First-principles data

Compound & Symmetry & Method & Formation energy [eV/atom] \\
\hline
LiLuNiSi & F-43m & LAK & -0.50 \\